Relaxed structures from a DFT study of the reaction SiH3N(CH3)2* → N(CH3)2* + SiH3* on Si-terminated tetragonal WSi2(112) precovered with 6.4 Br per nm²

They can include metastable forms and reference structures, such as a clean host or a free molecule. Learned potentials proposed many of the starting structures, and made any amorphous part.

A slab (Br8Si60W24), relaxed in rev-vdW-DF2 with the first 48 atoms held:
92
Lattice="12.8777 0 0 -3.2607 9.6582 0 0 0 25" pbc="T T F"
Si 3.079 3.092 6
Si 9.518 3.092 6
Si -0.154 6.311 6
Si 6.285 6.311 6
Si 3.051 9.531 6
Si 9.49 9.531 6
Si 5.51 2.3 6.67
Si 11.949 2.3 6.67
Si 2.276 5.519 6.67
Si 8.715 5.519 6.67
Si -0.957 8.739 6.67
Si 5.482 8.739 6.67
W 1.479 1.485 7.322
W 7.918 1.485 7.322
W 4.685 4.705 7.322
W 11.124 4.705 7.322
W 1.451 7.924 7.322
W 7.89 7.924 7.322
Si 3.887 0.671 7.973
Si 10.326 0.671 7.973
Si 0.654 3.89 7.973
Si 7.093 3.89 7.973
Si 3.86 7.109 7.973
Si 10.299 7.109 7.973
Si 3.085 3.098 8.643
Si 9.524 3.098 8.643
Si -0.148 6.317 8.643
Si 6.29 6.317 8.643
Si 3.057 9.537 8.643
Si 9.496 9.537 8.643
W 5.493 2.283 9.294
W 11.932 2.283 9.294
W 2.26 5.503 9.294
W 8.699 5.503 9.294
W -0.973 8.722 9.294
W 5.465 8.722 9.294
Si 1.462 1.468 9.946
Si 7.901 1.468 9.946
Si 4.668 4.688 9.946
Si 11.107 4.688 9.946
Si 1.435 7.907 9.946
Si 7.874 7.907 9.946
Si 3.893 0.676 10.616
Si 10.332 0.676 10.616
Si 0.66 3.896 10.616
Si 7.099 3.896 10.616
Si 3.866 7.115 10.616
Si 10.304 7.115 10.616
W 3.084 3.077 11.277
W 9.504 3.091 11.271
W -0.139 6.321 11.265
W 6.288 6.3 11.268
W 3.04 9.541 11.258
W 9.504 9.533 11.252
Si 5.436 2.344 11.898
Si 11.968 2.291 11.867
Si 2.295 5.521 11.891
Si 8.701 5.504 11.878
Si -0.961 8.735 11.883
Si 5.447 8.737 11.907
Si 8.051 1.419 12.617
Si 1.464 7.944 12.63
Si 1.458 1.443 12.758
Si 4.682 4.69 12.829
Si 11.107 4.677 12.777
Si 7.883 7.89 12.764
W 10.398 0.683 13.142
W 0.654 3.909 13.118
W 10.314 7.109 13.118
W 7.149 3.949 13.237
W 3.873 7.148 13.186
W 3.899 0.608 13.273
Si 9.566 3.033 13.875
Si 2.955 3.271 13.863
Si -0.15 6.255 13.855
Si 6.28 6.277 13.855
Si 9.493 9.47 13.859
Si 6.207 1.578 14.029
Si 12.06 2.315 14.483
Si 8.983 5.469 14.487
Si 2.275 5.609 14.538
Si -0.921 8.562 14.501
Si 5.848 8.595 14.511
Si 2.719 8.961 14.561
Br 3.338 1.835 15.67
Br 6.575 3.15 15.796
Br 12.06 2.284 16.742
Br 8.99 5.493 16.746
Br -1.218 8.462 16.747
Br 2.274 5.288 16.782
Br 6.076 8.534 16.756
Br 2.434 8.966 16.808
